When the reaction O-SiH2(NEt2)* → O-SiH3* + EtN=CHMe (β-hydride elimination; following O-H* + SiH2(NEt2)2 → O-SiH2(NEt2)* + HNEt2; the grafted Si is bonded to one O of the surface) on amorphous SiO2 with a surface OH concentration of 4.1 per nm² (lateral cell area of 1.45 nm²) is calculated with ωB97M-V//r²SCAN+rVV10 (remark: not checked against measurements; one patch of a glass that a learned potential made), the activation barrier is 2.92 eV and the reverse barrier (from the adsorbed products) is 1.55 eV.

We ran rev-vdW-DF2//r²SCAN+rVV10 on the reaction Si-H* + Ru(PhEt)(Et-chd) → Si-Ru(Et-chd)(PhEt·H)* (Ru(PhEt)(Et-chd) = (1-ethyl-1,4-cyclohexadiene)(ethylbenzene)ruthenium) on Si(100)-(2×1), with one H on each dimer atom (1.18 nm² cell) (remark: r2SCAN+rVV10 missed its lab check on barriers; a higher saddle may lie on the way; a lower path may exist; crowded by its periodic images) and found that its activation barrier (from the adsorbed state) is 1.09 eV and its transition-state energy (relative to the separated reactants) is 0.47 eV.